Simulation summary

## Ti(N(CH3)2)4 adsorbed on Si-terminated C54-TiSi2(111) precovered with 17.6 Ti per nm², in-plane cell area 1.82 nm²
rev-vdW-DF2 results
remark: this method missed its lab check on clean surfaces; the program warned about an electronic state; it binds differently on the clean surface
change in adsorption energy relative to the clean surface (positive = weaker binding): -1.44 eV

## SiCl₃ adsorbed on the O-precovered (12.1 nm⁻²), Si-terminated (112) surface of tetragonal MoSi₂, in-plane cell area 1.24 nm²
optB88-vdW//rev-vdW-DF2 results
remark: the same calculation in rev-vdW-DF2 missed its lab check on clean surfaces; the surface itself rearranges; the layer rearranges into a lower form than its reference; an adsorbed state may be short-lived; may include a further rebuilding of the surface
change in adsorption energy relative to the clean surface (positive = weaker binding): 0.46 eV

## H₂ adsorbed on N(CH₃)₂-precovered Mo(110) with 2.7 N(CH₃)₂ per nm², in-plane cell area 1.12 nm²
optB88-vdW//rev-vdW-DF2 results
remark: the same calculation in rev-vdW-DF2 missed its lab check on clean surfaces; an adsorbed state may be short-lived; it may split as it lands
change in adsorption energy relative to the clean surface (positive = weaker binding): 0.00 eV

## CH₃OH adsorbed on CH₂CHCH₂-precovered Rh(111) with 3.0 CH₂CHCH₂ per nm², in-plane cell area 1.01 nm²
rev-vdW-DF2 results
remark: this method missed its lab check on clean surfaces; it binds differently on the clean surface
change in adsorption energy relative to the clean surface (positive = weaker binding): 0.18 eV